DFT results

At the DFT-LDA level, Ba2HfTiSe6 [Pmm2] shows a calculated band gap E_g of 0.00 eV.

At the DFT (PBEsol) level, NbSSe [P3m1, No. 156] (biaxial ε_∥ = +2.4%, (0001) plane) shows a calculated band gap E_g of 0.00 eV.

According to B3LYP, CoCO3 [R-3c] has a calculated band gap E_g of 4.38 eV.

According to hybrid DFT (HSE06), Hg3Zn3S5Se [P3m1, No. 156] (biaxial ε_∥ = +1%, (0001) plane) has a calculated band gap E_g of 0.66 eV.